DFT results

Formula & Space group & Theory & Remark & Energy of mixing from In2PSb and Al2PSb in the P-4m2 structure [meV/atom] \\
\hline
AlIn3P2Sb2 & Fmm2 & LDA & doubtful: it includes the strain energy of another functional's geometry & -0.229 \\